Simulation summary

## CoNi2Fe3 (space group C2/m)
LDA results
remark: doubtful: it includes the strain energy of another functional's geometry
ΔE_mix vs. P4/mmm NiFe and P4/mmm CoFe: 12.68 meV/atom